DFT results

Calculations on amorphous Hf30.9Y8.2O34.1N26.8 with r²SCAN with HSE06's shift (remark: a learned potential made the glass) yield a calculated E_Tauc of 3.372 eV and an index of refraction at 633 nm of 2.380.
With r²SCAN with HSE06's shift, we obtain for amorphous Al45Si39Hf16 oxynitride with 43% N (remark: a learned potential made the glass) a calculated E_Tauc of 4.427 eV and an index of refraction at 633 nm of 1.931.
With r²SCAN with HSE06's shift, we obtain for amorphous (Si0.92Zr0.08)O2 (remark: a learned potential made the glass) a calculated E_Tauc of 6.617 eV and an index of refraction at 633 nm of 1.518.
With r²SCAN with HSE06's shift, we obtain for amorphous aluminum boron germanium oxide (Al0.67B0.17Ge0.16O1.58) (remark: a learned potential made the glass) a calculated E_Tauc of 5.127 eV and an index of refraction at 633 nm of 1.673.
Calculations on amorphous Sb50P11Se39 with r²SCAN with HSE06's shift (remark: a learned potential made the glass; this method failed a lab check: Tauc gap, between like materials) yield a calculated E_Tauc of 0.606 eV.
With r²SCAN with HSE06's shift, we obtain for amorphous Se-Ge-Si (40 at.% Ge and 13 at.% Si, balance Se) (remark: a learned potential made the glass; this method failed a lab check: Tauc gap, between like materials) a calculated E_Tauc of 1.060 eV.
With r²SCAN with HSE06's shift, we obtain for amorphous Te-As-Ge (34 at.% As and 29 at.% Ge, balance Te) (remark: a learned potential made the glass; this method failed a lab check: Tauc gap, between like materials) a calculated E_Tauc of 0.571 eV.
With r²SCAN with HSE06's shift, we obtain for amorphous zirconium hafnium strontium oxide (Zr0.57Hf0.31Sr0.12O1.88) (remark: a learned potential made the glass) a calculated E_Tauc of 5.259 eV and an index of refraction at 633 nm of 2.079.
Calculations on amorphous aluminum boron germanium oxide (Al0.65B0.24Ge0.11O1.555) with r²SCAN with HSE06's shift (remark: a learned potential made the glass) yield a calculated E_Tauc of 5.449 eV and an index of refraction at 633 nm of 1.648.
Calculations on amorphous Si-Al-O (cation ratio Si:Al = 79:21) with r²SCAN with HSE06's shift (remark: a learned potential made the glass) yield a calculated E_Tauc of 6.865 eV and an index of refraction at 633 nm of 1.492.
With r²SCAN with HSE06's shift, we obtain for amorphous hafnium yttrium magnesium oxide (Hf0.55Y0.33Mg0.12O1.715) (remark: a learned potential made the glass) a calculated E_Tauc of 5.490 eV and an index of refraction at 633 nm of 2.022.
Calculations on amorphous As36Se64 with r²SCAN with HSE06's shift (remark: a learned potential made the glass; this method failed a lab check: Tauc gap, between like materials) yield a calculated E_Tauc of 1.549 eV.
With r²SCAN with HSE06's shift, we obtain for amorphous Al-Hf-O (cation ratio Al:Hf = 92:8) (remark: a learned potential made the glass) a calculated E_Tauc of 5.944 eV and an index of refraction at 633 nm of 1.723.
With r²SCAN with HSE06's shift, we obtain for amorphous Ge20Si16Sb7Se57 (remark: a learned potential made the glass; this method failed a lab check: Tauc gap, between like materials) a calculated E_Tauc of 1.458 eV.
With r²SCAN with HSE06's shift, we obtain for amorphous Hf68Zr32 oxynitride with 41% N (remark: a learned potential made the glass) a calculated E_Tauc of 3.300 eV and an index of refraction at 633 nm of 2.437.
Calculations on amorphous tantalum titanium oxide (Ta0.57Ti0.43O2.285) with r²SCAN with HSE06's shift (remark: a learned potential made the glass) yield a calculated E_Tauc of 4.260 eV and an index of refraction at 633 nm of 2.223.
Calculations on amorphous Ge-Se-As-S (26 at.% Se, 25 at.% As and 21 at.% S, balance Ge) with r²SCAN with HSE06's shift (remark: a learned potential made the glass; this method failed a lab check: Tauc gap, between like materials) yield a calculated E_Tauc of 1.281 eV.
With r²SCAN with HSE06's shift, we obtain for amorphous aluminum hafnium lutetium oxide (Al0.74Hf0.16Lu0.1O1.58) (remark: a learned potential made the glass) a calculated E_Tauc of 5.925 eV and an index of refraction at 633 nm of 1.785.
Calculations on amorphous (Al0.53B0.47)2O3 with r²SCAN with HSE06's shift (remark: a learned potential made the glass) yield a calculated E_Tauc of 6.715 eV and an index of refraction at 633 nm of 1.589.
With r²SCAN with HSE06's shift, we obtain for amorphous Ta70Si17Hf13 oxide (remark: a learned potential made the glass) a calculated E_Tauc of 4.810 eV and an index of refraction at 633 nm of 1.979.
With r²SCAN with HSE06's shift, we obtain for amorphous B64Al20Mg16 oxide (remark: a learned potential made the glass) a calculated E_Tauc of 7.079 eV and an index of refraction at 633 nm of 1.525.
With r²SCAN with HSE06's shift, we obtain for amorphous aluminum hafnium silicon oxide (Al0.68Hf0.19Si0.13O1.66) (remark: a learned potential made the glass) a calculated E_Tauc of 5.982 eV and an index of refraction at 633 nm of 1.730.
Calculations on amorphous Al31.5B11.1O44.8N12.6 with r²SCAN with HSE06's shift (remark: a learned potential made the glass) yield a calculated E_Tauc of 5.495 eV and an index of refraction at 633 nm of 1.726.
Calculations on amorphous aluminum silicon sodium oxide (Al0.73Si0.15Na0.12O1.455) with r²SCAN with HSE06's shift (remark: a learned potential made the glass) yield a calculated E_Tauc of 5.555 eV and an index of refraction at 633 nm of 1.621.